Calculated properties

* bulk Al2O3 (R-3c), etch reaction 1/2 Al2O3(s) + 3 Hhfac(g) → Al(hfac)3(g) + 1.5 H2O(g): r²SCAN+rVV10 overall ΔE per removed atom -0.64 eV